1. Al3NPAs (P3m1), at 16 GPa: HSE06 volume 15.4 Å³ per atom
2. Cl4 Cu1 Li3 (R3m): LDA volume 18.8 Å³ per atom